1. monoclinic Na3Mn3GeO8 (C2/m): r²SCAN+U electron effective mass m* 1.90 mₑ
2. orthorhombic Cs2RbMgI5 (Immm): r²SCAN+rVV10 electron effective mass m* 0.41 mₑ
3. monoclinic CsLaSnSe3 (P21/m): r²SCAN+rVV10 electron effective mass m* 0.45 mₑ
4. KAlF4 (P4/mmm): r2SCAN meta-GGA electron effective mass m* 0.56 mₑ
5. CsTlTiBr6 (P312): r²SCAN+rVV10 electron effective mass m* 15.00 mₑ
6. C18H42B20 (P-1): r²SCAN+rVV10 electron effective mass m* 13.00 mₑ
7. tetragonal RbTlH2Cl4 (I422): r²SCAN+rVV10 electron effective mass m* 0.63 mₑ
8. distorted perovskite SrHfS3: r2SCAN meta-GGA electron effective mass m* 0.46 mₑ
9. rhombohedral LiCr2AsO6 (R3): r²SCAN+U electron effective mass m* 2.00 mₑ
10. cubic Tl4HgU3O12 (Im-3m): r2SCAN meta-GGA electron effective mass m* 6.50 mₑ
11. monoclinic Cs2TlYBr6 (P21/c): r²SCAN+rVV10 electron effective mass m* 0.94 mₑ
12. rhombohedral BiAuSeS (R3m): r²SCAN+rVV10 electron effective mass m* 0.25 mₑ
13. monoclinic Y2Cr2O7 (C2/m): r²SCAN+U electron effective mass m* 4.50 mₑ
14. cubic Ra2CeAmO6 (Fm-3m): r2SCAN meta-GGA electron effective mass m* 12.00 mₑ
15. orthorhombic AgMnVO4 (Pnma): r²SCAN+U electron effective mass m* 1.40 mₑ
16. Eu(OH)Cl (P63mc): r2SCAN meta-GGA electron effective mass m* 0.44 mₑ
17. orthorhombic Cu4ZnFeGe2S8 (Amm2): r2SCAN meta-GGA electron effective mass m* 9.70 mₑ
18. C21H14O2Se (P1): r²SCAN+rVV10 electron effective mass m* 11.00 mₑ
19. tetragonal Cs5Br4Cl (I4/mmm): r²SCAN+rVV10 electron effective mass m* 0.39 mₑ
20. Na10CaSn12 (I-43m): r2SCAN meta-GGA electron effective mass m* 0.50 mₑ
21. hexagonal HgP2 (P63/mmc): r²SCAN+rVV10 electron effective mass m* 0.23 mₑ
22. monoclinic Rb6AuI2Br3 (C2/m): r²SCAN+rVV10 electron effective mass m* 1.00 mₑ
23. tetragonal SrThV2O8 (I-4m2): r2SCAN meta-GGA electron effective mass m* 1.40 mₑ
24. ZnNiO(AsO4) (Pnma): r²SCAN+U electron effective mass m* 0.80 mₑ
25. monoclinic K2SeS2O6 (P21/c): r2SCAN meta-GGA electron effective mass m* 12.00 mₑ
26. orthorhombic Nb2SiS10 (P21212): r²SCAN+rVV10 electron effective mass m* 9.10 mₑ
27. RbAgScBr5 (C2/c): r²SCAN+rVV10 electron effective mass m* 1.50 mₑ
28. orthorhombic CaFeAmO4 (Cmc21): r²SCAN+U electron effective mass m* 7.40 mₑ
29. Rb6AlAs3 (P21/m): r²SCAN+rVV10 electron effective mass m* 0.24 mₑ
30. orthorhombic SrPb3S4 (Cmmm): r²SCAN+rVV10 electron effective mass m* 0.20 mₑ
31. rhombohedral MnW3(PO4)6 (R3): r²SCAN+U electron effective mass m* 3.30 mₑ
32. monoclinic PdBrCl (P21/c): r²SCAN+rVV10 electron effective mass m* 1.20 mₑ